Relaxed structures from a DFT study of randomly placed Mo atoms on Ir sites in Ir (Fm-3m); 2.9 per 100 lattice sites

They can include metastable forms, forms that only their symmetry keeps from distorting, and reference structures, such as a clean host or a free molecule. Many lattices were held, and may come from another functional. Learned potentials proposed many of the starting structures, and made any amorphous part.

A periodic cell (202 Ir and 6 Mo atoms), relaxed in PBEsol with the lattice free:
208
Lattice="3.842 -9.5938 9.5957 3.8361 -7.6767 -11.514 13.4291 5.7532 0.0039" pbc="T T T"
Ir 5.794 -7.676 -9.605
Ir 7.667 -5.769 -9.594
Ir 11.52 -5.751 -9.591
Ir 9.597 -3.844 -9.597
Ir 13.435 -3.849 -9.595
Ir 17.248 -3.849 -9.581
Ir 15.35 -1.926 -9.591
Ir 5.752 -9.593 -7.685
Ir 9.589 -9.594 -7.684
Ir 3.826 -7.679 -7.663
Ir 7.676 -7.692 -7.684
Ir 11.524 -7.679 -7.666
Ir 5.77 -5.763 -7.689
Ir 9.594 -5.763 -7.679
Ir 13.438 -5.76 -7.685
Ir 17.259 -5.764 -7.688
Ir 15.349 -3.863 -7.69
Ir 7.675 -3.833 -7.666
Ir 11.515 -3.841 -7.678
Ir 13.431 -1.924 -7.67
Ir 15.343 -0.006 -7.668
Ir 9.593 -11.517 -5.76
Ir 7.674 -9.596 -5.763
Ir 5.752 -7.68 -5.76
Ir 9.593 -7.681 -5.761
Ir 13.434 -7.676 -5.756
Ir 17.266 -7.674 -5.76
Ir 3.831 -5.767 -5.761
Ir 15.35 -5.758 -5.752
Ir 5.75 -3.838 -5.751
Ir 9.595 -3.843 -5.76
Ir 13.432 -3.84 -5.76
Ir 7.688 -1.932 -5.782
Ir 11.512 -1.921 -5.754
Ir 5.77 -11.517 -5.747
Ir 11.531 -9.596 -5.743
Ir 11.497 -5.761 -5.745
Ir 7.67 -5.746 -5.744
Ir 17.253 -3.84 -5.737
Ir 15.347 -1.896 -5.728
Ir 13.436 -0.001 -5.741
Ir 15.348 1.906 -5.742
Ir 9.597 -13.436 -3.836
Ir 7.679 -11.514 -3.841
Ir 11.501 -11.503 -3.833
Ir 15.353 -11.518 -3.833
Ir 5.77 -9.611 -3.841
Ir 9.595 -9.596 -3.841
Ir 13.434 -9.601 -3.833
Ir 17.269 -9.598 -3.833
Ir 3.833 -7.663 -3.835
Ir 7.675 -7.681 -3.843
Ir 11.514 -7.68 -3.834
Ir 15.346 -7.679 -3.84
Ir 19.183 -7.681 -3.833
Ir 5.756 -5.753 -3.837
Ir 9.592 -5.762 -3.836
Ir 13.431 -5.759 -3.841
Ir 17.267 -5.763 -3.836
Ir 11.499 -3.857 -3.838
Ir 3.832 -3.836 -3.83
Ir 7.669 -3.835 -3.833
Ir 15.348 -3.84 -3.836
Ir 5.766 -1.902 -3.821
Ir 9.593 -1.92 -3.838
Ir 13.439 -1.914 -3.839
Ir 7.684 0.009 -3.842
Ir 11.51 -0.003 -3.831
Mo 15.342 -0.007 -3.839
Ir 13.439 1.907 -3.829
Ir 9.595 -15.36 -1.916
Ir 7.661 -13.413 -1.915
Ir 11.515 -13.435 -1.92
Ir 15.369 -13.427 -1.926
Ir 5.752 -11.513 -1.917
Ir 9.592 -11.519 -1.919
Ir 13.431 -11.524 -1.917
Ir 17.276 -11.518 -1.917
Ir 7.678 -9.597 -1.918
Ir 11.511 -9.595 -1.912
Ir 15.347 -9.599 -1.918
Ir 19.188 -9.601 -1.909
Ir 5.759 -7.674 -1.92
Ir 9.598 -7.681 -1.916
Ir 13.431 -7.678 -1.916
Ir 17.266 -7.682 -1.913
Ir 3.829 -5.768 -1.94
Ir 7.687 -5.777 -1.921
Ir 11.516 -5.76 -1.917
Ir 15.349 -5.757 -1.918
Ir 1.934 -3.833 -1.929
Ir 5.751 -3.827 -1.913
Ir 9.591 -3.838 -1.915
Ir 13.438 -3.842 -1.92
Ir 17.271 -3.838 -1.918
Mo 3.83 -1.955 -1.936
Ir 11.524 -1.953 -1.931
Ir 7.687 -1.919 -1.925
Ir 15.342 -1.905 -1.924
Ir 5.746 -0.01 -1.91
Ir 9.582 0.005 -1.914
Ir 13.42 -0.016 -1.924
Ir 11.515 1.913 -1.919
Ir 13.415 3.835 -1.926
Ir 7.668 -15.343 0.005
Ir 9.593 -13.434 0.002
Ir 7.675 -11.512 0.006
Ir 11.513 -11.52 0.003
Ir 15.339 -11.488 0.017
Ir 5.758 -9.591 -0.004
Ir 9.595 -9.6 0.005
Ir 13.426 -9.595 0.002
Ir 17.271 -9.601 0.008
Ir 3.842 -7.666 -0.006
Ir 7.68 -7.681 0.001
Ir 11.515 -7.677 0.003
Ir 15.348 -7.678 0
Ir 19.185 -7.679 0.015
Ir 5.77 -5.751 0.013
Ir 9.599 -5.755 0
Ir 13.436 -5.759 0.005
Ir 17.27 -5.762 0.001
Ir 15.353 -3.853 0.011
Ir 3.829 -3.813 -0.005
Ir 7.68 -3.849 0.002
Ir 11.514 -3.838 0.001
Ir 1.961 -1.895 0.013
Ir 5.714 -1.911 0
Ir 9.582 -1.918 0.003
Ir 13.431 -1.921 0.001
Ir 0.006 -0.005 0.002
Ir 7.668 0.004 -0.002
Ir 11.491 0.004 0.026
Ir 15.345 0.004 0.004
Mo 3.842 0.054 0
Ir 5.772 1.914 0.003
Ir 9.59 1.917 0.002
Ir 13.411 1.903 0.007
Ir 11.522 3.822 0.009
Ir 7.678 -13.435 1.928
Ir 5.756 -11.494 1.911
Ir 9.591 -11.517 1.927
Ir 13.436 -11.518 1.92
Ir 7.681 -9.593 1.924
Ir 11.511 -9.594 1.925
Ir 15.335 -9.592 1.913
Ir 5.756 -7.675 1.917
Ir 9.602 -7.677 1.923
Ir 13.429 -7.674 1.926
Ir 17.271 -7.68 1.925
Ir 3.834 -5.767 1.927
Ir 7.692 -5.77 1.917
Ir 11.516 -5.758 1.924
Ir 15.352 -5.76 1.922
Ir 1.924 -3.824 1.908
Ir 5.748 -3.829 1.916
Ir 9.598 -3.837 1.922
Ir 13.433 -3.839 1.924
Ir 17.27 -3.838 1.92
Mo 3.834 -1.947 1.94
Ir 7.671 -1.944 1.943
Ir 11.508 -1.922 1.919
Ir 15.361 -1.935 1.916
Ir 5.741 -0.014 1.909
Ir 9.592 0.007 1.921
Ir 13.407 -0.008 1.915
Mo 11.526 1.921 1.94
Ir 7.678 -11.513 3.844
Ir 5.762 -9.598 3.845
Ir 9.597 -9.594 3.848
Ir 13.439 -9.592 3.842
Ir 3.844 -7.673 3.839
Ir 7.665 -7.666 3.819
Ir 11.514 -7.676 3.844
Ir 15.365 -7.678 3.827
Ir 5.756 -5.754 3.839
Ir 9.599 -5.76 3.843
Ir 13.432 -5.759 3.847
Ir 17.258 -5.763 3.826
Ir 3.83 -3.826 3.823
Ir 7.676 -3.843 3.841
Ir 11.514 -3.825 3.829
Ir 15.346 -3.841 3.842
Ir 9.595 -1.92 3.845
Ir 13.43 -1.916 3.838
Ir 11.51 0.009 3.832
Ir 15.348 -0.001 3.839
Ir 7.678 -5.749 5.749
Ir 17.263 -3.839 5.743
Ir 5.76 -11.511 5.769
Ir 7.682 -9.608 5.773
Ir 5.768 -7.68 5.762
Ir 9.606 -7.68 5.775
Ir 13.43 -7.68 5.77
Ir 3.843 -5.771 5.768
Ir 11.516 -5.771 5.774
Ir 15.34 -5.744 5.766
Ir 9.597 -3.847 5.763
Ir 13.43 -3.843 5.762
Ir 11.516 -1.939 5.771
Ir 15.345 -1.916 5.754
Ir 5.782 -9.611 7.691
Ir 3.835 -7.662 7.683
Ir 7.682 -7.69 7.691
Mo 11.518 -7.667 7.667
Ir 9.603 -5.772 7.681
Ir 13.426 -5.774 7.682
Ir 15.373 -3.809 7.668

A periodic cell (202 Ir and 6 Mo atoms), relaxed in PBEsol with the lattice free:
208
Lattice="3.8317 -7.6722 -11.5114 -11.5064 3.8327 -7.6758 7.675 11.5129 -3.8364" pbc="T T T"
Ir -1.934 3.851 -21.106
Ir 0.002 5.752 -21.104
Ir -5.773 -1.909 -19.188
Ir -3.836 -0.003 -19.185
Ir -1.929 1.921 -19.176
Ir -3.84 3.832 -19.183
Ir 0.004 3.833 -19.193
Ir -1.915 5.749 -19.189
Ir 1.905 5.767 -19.155
Ir -0.001 7.675 -19.182
Ir -5.758 -3.841 -17.27
Ir -7.677 -1.924 -17.266
Ir -3.838 -1.924 -17.264
Ir -5.756 -0.003 -17.265
Ir -3.835 1.914 -17.265
Ir -0.002 1.916 -17.276
Ir 3.836 1.919 -17.27
Ir -1.915 3.834 -17.271
Ir 1.917 3.834 -17.268
Ir 5.749 3.838 -17.27
Ir -3.839 5.755 -17.27
Ir -0.001 5.756 -17.264
Ir 3.839 5.761 -17.263
Ir -1.933 7.675 -17.28
Ir 1.92 7.676 -17.265
Ir 0.001 9.596 -17.263
Ir -1.937 -0.004 -17.246
Ir -3.837 -3.851 -15.36
Ir 1.917 -1.922 -15.355
Ir -7.688 -0.003 -15.365
Ir 0.015 -0.001 -15.369
Ir 3.833 -0.001 -15.352
Ir -5.753 1.918 -15.354
Ir -3.839 3.852 -15.368
Ir -1.914 5.743 -15.365
Ir 1.936 9.58 -15.373
Ir -0.001 -3.833 -15.35
Ir -5.756 -1.923 -15.347
Ir -1.922 -1.905 -15.328
Ir -3.843 -0.003 -15.348
Ir -1.917 1.914 -15.347
Ir 1.915 1.922 -15.349
Ir 5.753 1.922 -15.348
Ir 0.001 3.836 -15.346
Ir 3.836 3.84 -15.349
Ir 7.673 3.841 -15.35
Ir 1.916 5.769 -15.336
Ir 5.754 5.757 -15.345
Ir -3.83 7.673 -15.347
Ir -0.005 7.663 -15.334
Ir 3.825 7.678 -15.334
Ir -1.909 9.591 -15.345
Ir -0.019 -5.754 -13.417
Ir -1.909 -3.837 -13.448
Ir 1.918 -3.835 -13.436
Ir -3.837 -1.909 -13.418
Ir -0.001 -1.921 -13.429
Ir 3.837 -1.903 -13.419
Ir -9.584 -0.002 -13.425
Ir -5.74 0.014 -13.435
Ir -1.93 -0.004 -13.418
Ir 1.914 -0.001 -13.433
Ir 5.753 0.001 -13.43
Ir -7.656 1.902 -13.427
Ir -3.838 1.909 -13.417
Ir 0.001 1.923 -13.43
Ir 3.835 1.923 -13.433
Ir 7.667 1.92 -13.422
Ir -5.753 3.834 -13.428
Ir -1.934 3.816 -13.445
Ir 1.918 3.841 -13.43
Ir 5.772 3.824 -13.428
Ir 9.586 3.84 -13.425
Ir -3.829 5.754 -13.429
Ir 0.006 5.768 -13.425
Ir 3.834 5.768 -13.436
Ir 7.668 5.758 -13.43
Ir -5.764 7.67 -13.443
Ir -1.915 7.681 -13.419
Mo 1.928 7.675 -13.44
Ir 5.75 7.676 -13.431
Ir -3.83 9.584 -13.419
Ir 0.011 9.585 -13.427
Ir -1.921 11.513 -13.419
Ir 1.916 -5.758 -11.516
Ir 0.011 -3.852 -11.512
Ir 3.833 -3.834 -11.515
Ir -1.934 -1.907 -11.508
Ir 1.916 -1.918 -11.514
Ir 5.753 -1.917 -11.509
Ir -7.672 -0.007 -11.509
Mo -3.834 -0.005 -11.515
Ir 0 0.001 -11.51
Ir 3.833 0 -11.514
Ir -9.598 1.931 -11.536
Ir -5.749 1.898 -11.51
Ir -1.913 1.91 -11.524
Ir 1.915 1.921 -11.511
Ir 5.748 1.92 -11.514
Ir -7.691 3.848 -11.514
Ir -3.837 3.839 -11.509
Ir 3.837 3.841 -11.517
Ir 7.672 3.838 -11.506
Ir 0.016 3.857 -11.507
Ir -5.766 5.753 -11.528
Ir -1.919 5.759 -11.503
Ir 1.927 5.752 -11.521
Ir 5.754 5.757 -11.512
Ir 9.583 5.763 -11.51
Ir -3.797 7.687 -11.5
Ir -0.015 7.684 -11.507
Ir 3.82 7.663 -11.51
Ir 7.665 7.681 -11.513
Ir -5.744 9.587 -11.506
Mo -1.922 9.616 -11.543
Ir 1.914 9.583 -11.524
Ir -3.828 11.501 -11.506
Ir 0 11.51 -11.495
Ir -1.915 13.427 -11.507
Ir 1.915 -3.836 -9.595
Ir -3.846 -1.915 -9.597
Ir -0.008 -1.932 -9.613
Ir 3.831 -1.914 -9.591
Ir -5.755 -0.002 -9.589
Ir -1.917 0.015 -9.601
Ir 1.912 0.002 -9.591
Ir 5.747 0.001 -9.591
Ir -7.668 1.91 -9.589
Ir -3.853 1.912 -9.613
Ir -0.008 1.92 -9.593
Ir 3.851 1.911 -9.609
Ir -9.589 3.832 -9.591
Ir -5.769 3.805 -9.585
Ir -1.919 3.839 -9.593
Ir 1.937 3.802 -9.575
Ir 5.752 3.839 -9.597
Ir -7.652 5.752 -9.579
Ir -3.83 5.757 -9.594
Ir 0.002 5.784 -9.611
Ir 3.832 5.754 -9.595
Ir 7.673 5.76 -9.589
Mo -1.928 7.647 -9.557
Ir -5.747 7.67 -9.597
Ir 1.917 7.682 -9.594
Ir 5.77 7.682 -9.579
Ir -7.663 9.586 -9.593
Ir -3.805 9.583 -9.608
Ir -0.024 9.581 -9.606
Ir 3.815 9.581 -9.6
Ir -1.911 11.498 -9.605
Ir 1.934 11.542 -9.59
Ir 0.014 13.424 -9.601
Ir -1.906 -1.928 -7.678
Ir 1.914 -1.914 -7.675
Ir -3.846 0.005 -7.678
Ir 3.834 -0.001 -7.672
Mo -5.735 1.927 -7.674
Ir -1.909 1.921 -7.666
Ir 1.906 1.916 -7.662
Ir 5.749 1.922 -7.673
Ir -7.663 3.819 -7.674
Ir -3.845 3.836 -7.664
Ir -0.006 3.827 -7.667
Ir 3.833 3.839 -7.673
Ir -5.752 5.754 -7.679
Ir -1.898 5.774 -7.683
Ir 1.912 5.753 -7.678
Ir 5.739 5.753 -7.688
Ir -3.829 7.674 -7.691
Ir -0.002 7.674 -7.684
Ir 3.838 7.671 -7.678
Ir 7.674 7.679 -7.671
Ir -1.915 9.583 -7.689
Ir 5.758 9.599 -7.674
Ir -0.001 11.508 -7.678
Ir 3.847 11.512 -7.676
Ir 0.006 0.01 -7.649
Ir 1.928 9.573 -7.65
Ir -0.001 -1.917 -5.756
Ir -1.915 0.008 -5.76
Ir 1.905 0.015 -5.76
Ir -3.84 1.918 -5.769
Mo -0.005 1.923 -5.756
Ir 3.833 1.92 -5.758
Ir -5.749 3.828 -5.766
Ir 1.906 3.829 -5.759
Ir -3.854 5.768 -5.763
Ir 0.004 5.751 -5.753
Ir 3.856 5.769 -5.752
Ir -1.914 7.671 -5.76
Ir 5.761 7.675 -5.754
Ir 3.843 9.598 -5.758
Ir 5.763 11.514 -5.761
Ir -1.915 3.813 -5.74
Ir 1.939 7.669 -5.738
Ir 7.675 9.583 -5.74
Ir -0.001 0.012 -3.848
Ir -5.749 1.915 -3.837
Ir -1.891 1.919 -3.83
Ir 1.91 1.918 -3.848
Ir 0.007 3.827 -3.847
Ir 3.838 3.838 -3.837
Ir 1.921 5.754 -3.84
Ir 3.843 7.674 -3.833
Ir 5.741 9.611 -3.836
Ir 0.003 1.921 -1.919
Ir 1.922 3.837 -1.918
Ir -0.002 -0.001 -0.002

A periodic cell (202 Ir and 6 Mo atoms), relaxed in PBEsol with the lattice free:
208
Lattice="0.0035 11.5026 -7.6707 0.0004 -7.6675 -11.5045 -15.3576 -0.003 0.0026" pbc="T T T"
Ir -3.828 3.835 -19.164
Ir -0.007 3.836 -19.167
Ir -11.536 1.904 -17.258
Ir -7.654 1.93 -17.256
Ir -3.81 1.911 -17.257
Ir -0.021 1.94 -17.258
Ir -13.434 3.825 -17.261
Ir -9.584 3.843 -17.255
Ir -5.763 3.845 -17.26
Mo -1.917 3.831 -17.261
Ir -9.597 1.904 -15.356
Ir -3.827 3.837 -15.351
Ir -13.463 5.735 -15.354
Ir -5.735 5.741 -15.363
Ir -15.352 -0.001 -15.34
Ir -11.517 -0.013 -15.345
Ir -7.679 0.002 -15.339
Ir -3.835 0.003 -15.339
Ir -13.437 1.924 -15.337
Ir -5.752 1.925 -15.338
Ir -1.918 1.931 -15.348
Ir -11.516 3.834 -15.338
Ir -0.009 3.832 -15.35
Ir -7.671 3.851 -15.345
Ir -9.598 5.734 -15.349
Ir -1.905 5.728 -15.349
Ir -13.438 -3.839 -13.422
Ir -9.597 -3.833 -13.417
Ir -5.756 -3.84 -13.412
Ir -1.918 -3.821 -13.439
Ir -11.517 -1.918 -13.415
Ir -7.661 -1.902 -13.415
Ir -3.84 -1.92 -13.418
Ir -0.008 -1.915 -13.411
Ir -13.436 0.003 -13.431
Ir -9.6 0.002 -13.422
Ir -5.751 0.007 -13.425
Ir -1.919 -0.01 -13.412
Ir -11.514 1.933 -13.412
Ir -7.679 1.9 -13.412
Ir -3.832 1.922 -13.43
Ir 0.002 1.914 -13.431
Ir -13.422 3.833 -13.403
Ir -9.594 3.848 -13.418
Ir -5.774 3.84 -13.412
Ir -1.916 3.834 -13.419
Ir -15.352 5.749 -13.421
Ir -11.521 5.757 -13.398
Ir -7.684 5.759 -13.411
Ir -3.825 5.757 -13.406
Ir -7.673 -7.659 -11.492
Ir -13.439 -5.752 -11.496
Ir -9.584 -5.762 -11.503
Ir -5.765 -5.761 -11.504
Ir -1.925 -5.757 -11.485
Ir -11.514 -3.839 -11.502
Ir -7.678 -3.845 -11.487
Ir -3.84 -3.842 -11.497
Ir 0.001 -3.843 -11.502
Ir -13.452 -1.919 -11.522
Ir -9.61 -1.923 -11.523
Ir -5.744 -1.921 -11.519
Ir -1.904 -1.916 -11.516
Ir -15.354 0 -11.501
Ir -11.515 0.001 -11.504
Ir -7.678 -0.003 -11.494
Ir -3.84 0.001 -11.501
Ir -13.451 1.898 -11.5
Ir -9.593 1.926 -11.513
Ir -5.743 1.912 -11.514
Ir -1.918 1.915 -11.505
Ir -15.351 3.827 -11.506
Ir -11.504 3.843 -11.501
Ir -7.688 3.841 -11.509
Ir -3.838 3.83 -11.509
Mo -9.595 5.746 -11.497
Ir -5.756 5.741 -11.498
Ir -13.434 5.752 -11.5
Ir -1.918 5.751 -11.512
Ir -15.349 7.665 -11.503
Ir -11.506 7.66 -11.502
Ir -7.684 7.664 -11.512
Ir -3.842 7.671 -11.507
Ir -11.52 -5.751 -9.581
Mo -7.674 -5.752 -9.583
Ir -3.832 -5.761 -9.586
Ir -0.011 -5.762 -9.59
Ir -13.417 -3.822 -9.584
Ir -9.593 -3.836 -9.578
Ir -5.779 -3.816 -9.58
Ir -1.926 -3.83 -9.588
Ir -11.519 -1.907 -9.573
Ir -7.677 -1.92 -9.565
Ir -3.836 -1.909 -9.581
Ir 0.002 -1.922 -9.586
Ir -13.435 -0.006 -9.581
Ir -9.593 -0.021 -9.571
Ir -5.76 -0.015 -9.574
Ir -1.921 -0.001 -9.583
Ir -11.513 1.9 -9.601
Ir -7.681 1.915 -9.581
Ir -3.837 1.91 -9.587
Ir 0.003 1.913 -9.586
Ir -13.432 3.835 -9.586
Ir -9.595 3.843 -9.603
Ir -5.76 3.828 -9.59
Ir -1.917 3.832 -9.589
Ir -11.508 5.746 -9.596
Ir -7.67 5.747 -9.609
Ir -3.839 5.747 -9.586
Ir -0.007 5.749 -9.609
Ir -13.433 7.661 -9.58
Ir -9.597 7.652 -9.597
Ir -5.755 7.667 -9.587
Ir -1.918 7.65 -9.598
Ir -11.514 9.595 -9.601
Ir -7.678 9.564 -9.605
Ir -3.834 9.59 -9.581
Ir 0.002 9.583 -9.578
Ir -11.501 -3.829 -7.666
Ir -7.682 -3.826 -7.662
Ir -3.85 -3.825 -7.672
Ir -0.004 -3.833 -7.67
Ir -13.437 -1.922 -7.661
Mo -9.595 -1.908 -7.678
Mo -5.763 -1.92 -7.661
Ir -1.919 -1.919 -7.666
Ir -15.355 -0.003 -7.666
Ir -11.507 -0.008 -7.666
Ir -7.675 -0.027 -7.669
Ir -3.853 -0.013 -7.668
Ir -13.448 1.934 -7.669
Ir -9.613 1.917 -7.652
Ir -5.742 1.935 -7.674
Ir -1.903 1.93 -7.671
Ir -15.352 3.834 -7.667
Ir -11.514 3.84 -7.66
Ir -7.683 3.828 -7.671
Ir -3.835 3.83 -7.67
Ir -9.606 5.75 -7.658
Ir -5.744 5.749 -7.656
Ir -1.914 5.747 -7.669
Ir -15.353 7.667 -7.667
Ir -11.516 7.655 -7.668
Ir -7.681 7.665 -7.676
Ir -3.833 7.671 -7.671
Ir -13.438 9.577 -7.678
Ir -9.594 9.594 -7.653
Ir -5.754 9.583 -7.672
Ir -1.917 9.594 -7.67
Ir -11.518 11.497 -7.665
Ir -13.441 5.742 -7.644
Ir -13.435 -3.837 -5.753
Ir -9.599 -3.833 -5.75
Ir -5.76 -3.831 -5.765
Ir -11.506 -1.924 -5.761
Ir -7.677 -1.91 -5.762
Ir -3.853 -1.914 -5.765
Ir 0.001 -1.914 -5.754
Ir -13.435 0.003 -5.752
Ir -9.597 -0.009 -5.754
Ir -5.76 -0.009 -5.762
Ir -1.924 -0.001 -5.755
Ir -7.66 1.899 -5.754
Ir -9.603 3.842 -5.754
Ir -7.679 5.747 -5.755
Mo -11.519 5.752 -5.759
Ir -3.836 5.755 -5.753
Ir 0.003 5.761 -5.754
Ir -13.413 7.642 -5.751
Ir -9.608 7.659 -5.756
Ir -5.775 7.657 -5.752
Ir -1.913 7.665 -5.751
Ir -1.923 -3.814 -5.738
Ir -11.519 1.91 -5.745
Ir -3.838 1.916 -5.749
Ir -0.014 1.904 -5.743
Ir -13.425 3.842 -5.748
Ir -5.76 3.831 -5.749
Ir -1.914 3.835 -5.749
Ir -13.469 -1.908 -3.821
Ir -9.613 -1.915 -3.822
Ir -5.727 -1.905 -3.82
Ir -1.905 -1.917 -3.816
Ir -11.518 -0.001 -3.84
Ir -7.679 -0.005 -3.836
Ir -3.837 0.002 -3.834
Ir -0.001 0.005 -3.831
Ir -13.436 1.918 -3.835
Ir -9.597 1.933 -3.821
Ir -5.759 1.93 -3.818
Ir -1.92 1.911 -3.832
Ir -15.351 3.838 -3.838
Ir -11.519 3.845 -3.846
Ir -7.681 3.837 -3.832
Ir -3.838 3.839 -3.836
Ir -13.427 5.748 -3.836
Ir -9.608 5.75 -3.843
Ir -5.758 5.75 -3.836
Ir -1.915 5.756 -3.838
Ir -13.427 -0.001 -1.927
Ir -9.595 -0.004 -1.913
Ir -5.775 0.001 -1.927
Ir -1.918 0.001 -1.915
Ir -11.533 1.903 -1.914
Ir -7.681 1.919 -1.919
Ir -3.819 1.915 -1.927
Ir 0 1.92 -1.917
